Calculated properties

At the DFT-r2SCAN level, B interstitial at the (111) coherent twin boundary in Rh (Fm-3m) (remark: not checked against measurements) shows a segregation energy (on the lowest site in the fault, negative if bound) of 0.205 eV and a segregation energy (on the lowest site near the fault, negative if bound) of 0.032 eV.
At the HSE06 on r2SCAN geometries (VASP) level, Ge_Si at the (111) intrinsic stacking fault in SiC (F-43m) (q = 0) (remark: not checked against measurements) shows a segregation energy (on the site nearest the fault plane, negative if bound) of -0.007 eV and a segregation energy (on the lowest site near the fault, negative if bound) of -0.017 eV.
At the rev-vdW-DF2 level, a δ-Ni₂Si(100) slab with one atom of its terminating Ni plane replaced by Ag (unit cell with b < a < c) (remark: this method missed its lab check on pure metals) shows a segregation energy (from the like site 4.4 Å deep, negative if this site is favored) of -1.30 eV.
According to r2SCAN (VASP), Si on Ga's site at the antiphase boundary on (110) in GaSb (F-43m) (charge +1) (remark: not checked against measurements) has a segregation energy (on the site nearest the fault plane, negative if bound) of -0.205 eV.
At the BEEF-vdW on rescaled rev-vdW-DF2 geometries level, a single Sb-for-Si substitution 3.0 Å under the mixed Co–Si termination of CoSi(100) (remark: the same calculation in rev-vdW-DF2 missed its lab check on pure metals) shows a segregation energy (from the like site 4.4 Å deep, negative if this site is favored) of -0.14 eV.
According to DFT-r2SCAN, Bi substituting for As at the (110) antiphase boundary in InAs (F-43m) (laterally displaced from the ideal structure, net charge 0 e (e > 0)) (remark: not checked against measurements; the reference site may not be converged) has a segregation energy (on the site nearest the fault plane, negative if bound) of -0.272 eV.
At the rev-vdW-DF2 level, I in place of one N atom in the top plane of the TiN(100) surface (I displaced from the lattice site after relaxation) (remark: this method missed its lab check on pure metals; run without spin, though it may be magnetic; reference state: run without spin, though it may be magnetic) shows a segregation energy (from the like site 4.3 Å deep, negative if this site is favored) of -10.95 eV.
According to r2SCAN+rVV10 on rescaled rev-vdW-DF2 geometries, substitutional C at the Ni site 1.4 Å below the Al-terminated NiAl(100) surface (C displaced from the lattice site after relaxation) (remark: the same calculation in rev-vdW-DF2 missed its lab check on pure metals; reference state: run without spin, though it may be magnetic) has a segregation energy (from the like site 4.3 Å deep, negative if this site is favored) of -2.96 eV.
At the DFT-r2SCAN level, Si substituting for Cu at the (111) coherent twin boundary in Cu (Fm-3m) (remark: not checked against measurements) shows a segregation energy (on the site nearest the fault plane, negative if bound) of -0.070 eV.
At the HSE06 on r2SCAN geometries level, Si substituting for Ga at the I1 intrinsic stacking fault on (0001) in GaN (P6₃mc) (q = +1) (remark: not checked against measurements) shows a segregation energy (on the site nearest the fault plane, negative if bound, from the side of the polar fault on which the guest's energy is lower) of 0.002 eV and a segregation energy (on the lowest site near the fault, negative if bound, from the side of the polar fault on which the guest's energy is lower) of -0.004 eV.
At the HSE06 on r2SCAN geometries level, S substituting for O at an IDB*-type inversion domain boundary on (10-10) in ZnO (P6₃mc) (q = 0) (remark: not checked against measurements) shows a segregation energy (on the site nearest the fault plane, negative if bound) of 0.072 eV and a segregation energy (on the lowest site near the fault, negative if bound) of -0.007 eV.
At the PBEsol on r2SCAN geometries level, Ga on Ru's site at the coherent twin boundary on (10-12) in Ru (P63/mmc) (remark: not checked against measurements; the reference site may not be converged) shows a segregation energy (on the tighter site in the fault plane, negative if bound) of -0.587 eV.